First-principles data

With LAK ΔSCF on r²SCAN geometries, we obtain for amorphous InGaZnO4 (cooled at 270 K/ps) (defect-free, quenched sample 7) (remark: such values missed their lab check; a learned potential made the glass) a Δ(ΔBE) vs. crystalline In₂O₃ (mean O 1s BE minus mean In 3d BE) of 0.04 eV, a change in the site-averaged binding-energy spacing ΔE_B(O 1s − Ga 2p) on going from crystalline β-Ga₂O₃ to the sample of -0.22 eV and a Δ(ΔBE) vs. crystalline ZnO (mean O 1s BE minus mean Zn 2p BE) of -0.32 eV.